Computed values

compound & space group & system & method & remark & result \\
\hline
PtNi2CuCo4 & P4mm & - & r²SCAN & - & calculated bandgap 0.00 eV \\
BeZnGe$_2$N$_4$ & I$\bar{4}$2m, no. 121 & - & MGGAC & - & calculated bandgap 3.10 eV \\
TiPdGe & P-62m & +2.4% uniaxial strain along [0001], other dimensions held & HSE12s & - & calculated bandgap 0.00 eV \\
TiPt$_3$SiGe & P$\bar{6}$m2, no. 187 & - & PBEsol+SOC & - & mean density of states in a window of roughly ±0.2 eV centred on E$_F$ 0.630 states/eV per atom; largest on-site spin moment 0.301 μB; maximum on-site orbital magnetic moment (absolute value) 0.027 μB \\
CaCdOS & P6$_3$mc, no. 186 & - & LDA & - & calculated lowest direct band-gap energy E$_{dir}$ 1.563 eV \\
orthorhombic LaTaO$_4$ & - & -1.5% uniaxial strain along [100] & r²SCAN & doubtful & harmonic average of the effective mass of holes over crystal directions 2.303 mₑ \\
Hf$_5$Sb$_4$ & I4/m, no. 87 & - & r²SCAN & - & mean density of states in a window of roughly ±0.2 eV centred on E$_F$ 0.846 states/eV per atom \\
HgSnSe & R3m & - & PBEsol & - & lattice constant a 3.729 angstrom; lattice constant c 25.19 angstrom; density 6.542 g/cm3; ⟨d$_{NN}$⟩ 2.864 angstrom \\